HSE06 predicts that an interfacial Si dangling bond (O₂Si back-bonds) at the Si(001)/SiO2 interface, structural model 2 (0.9 Å into the amorphous SiO2 from interface 1, total charge 0, reaction: Si-H + NH3 → Si-NH2 + H2) (remark: one path at one site in one model; not checked against measurements) has an initial-state energy relative to the isolated neutral passivated site and gas-phase NH3 of 0.00 eV, an energy of the transition state with respect to a lone neutral passivated site and a free NH3 molecule of 1.31 eV and a relative energy of the final state (zero = neutral passivated site alone + NH3 gas) of 0.51 eV.
HISS gives an unsaturated bond on a Ga atom bonded to three N atoms, close to the interface of SiO2 on the polar faces of GaN (0.7 Å into the GaN from interface 1, the Ga face, (0001), of GaN against SiO2, total charge 0, reaction: among the atoms of Ga-H + NH3, a step that breaks Ga-H and N-H and forms Ga-N and H-H) (remark: one path at one site in one model; not checked against measurements) an initial-state energy relative to the isolated neutral passivated site and gas-phase NH3 of -1.52 eV and a relative energy of the final state (zero = neutral passivated site alone + NH3 gas) of -0.15 eV.